With PBEsol, with HSE06's band energies, we obtain for AgMg2AlTe4 (I-42m) a weighted electron mobility, the mobility times the density-of-states mass to the power 3/2 of 44 cm²/(V s) and an electron mobility along c, where the crystal is tetragonal, trigonal or hexagonal of 620 cm²/(V s).